compound & case & theory & remark & minimum adsorbate–surface C–Mo distance [Å] & minimum adsorbate–surface O–Mo distance [Å] & C-H bond length of the adsorbed species [Å] & C-O bond length of the adsorbed species [Å] & O-H bond length of the adsorbed species [Å] \\
\hline
CHOH adsorbed on the Mo(321) surface precovered with 9.0 × 10^14 CO/cm² & in-plane cell area 1.11 nm² & rev-vdW-DF2 & the layer rearranges into a higher form than its reference, and a lower one may exist; the layer has a lower arrangement that the search missed; the search may have missed a lower arrangement of the layer & 2.11 & 2.18 & 1.10 & 1.51 & 0.98 \\